First-principles data

According to EAM (force field), orthorhombic CoZr4 [Ibam, #72] has a volume per atom of 20.3 A^3/atom.

At the HSE06+D3(BJ) level, trigonal Pt2ZrSe3Te3 [P31m, #157] (remark: doubtful: it includes the strain energy of another functional's geometry) shows a ΔEf of -0.61 eV per atom.

At the EAM (force field) level, Fe3Pt12Al [P4/mmm] (+1.5% biaxial strain in the (001) plane) shows a volume per atom of 14.3 A^3/atom.

According to DFT (LDA), cubic IrNbSi [F-43m, #216] has a direction-averaged hole mass mh (harmonic mean) of 0.361 m_0, a polycrystalline shear modulus in the Voigt-Reuss-Hill approximation of 90.59 GPa, an E_VRH of 239.8 GPa, a C11 of 317.6 GPa and a C12 of 181.1 GPa.

According to TASK, AsCl5 [C2/m] has an average electron effective mass of 0.76 m_0.

At the DFT-PBEsol level, hexagonal C40 titanium disilicide shows a N(E) within ~0.2 eV of EF of 0.397 states/eV per atom.

At the DFT-r2SCAN level, monoclinic SnZnMg2O4 [C2/m, #12] shows an average electron effective mass of 0.56 m_0.

At the DFT-PBEsol level, rhombohedral Cu5Ge [R32, #155] shows a ΔEf of -0.03 eV per atom.

At the DFT-r2SCAN level, L12-ordered Pt3Co shows a computed band gap Eg of 0.00 eV.

At the PBEsol+DMFT level, rhombohedral CoRu7 [R-3m, #166] shows a largest screened d-shell local moment in the paramagnetic phase of 0.934 Bohr magnetons, an instantaneous d-shell moment (maximum over sites) of 1.675 Bohr magnetons and a quasiparticle mass renormalization of 1.633.

According to DFT-PBEsol, tetragonal ScBa2S4 [I4/mmm, #139] (remark: doubtful: the average over energy may be far from the value at the Fermi level itself, and can even change the other way) has a N(E) within ~0.2 eV of EF of 1.030 states/eV per atom.

According to MACE-MPA-0 (machine-learned potential), tetragonal CuCsF3 [P4/mbm, #127] has a C44 of 16.32 GPa, a Poisson's ratio (Voigt–Reuss–Hill average) of 0.210, a polycrystalline P-wave velocity of 3.083 km s⁻¹, a polycrystalline transverse sound velocity of 1.869 km s⁻¹ and a ΘD (elastic) of 233.7 K.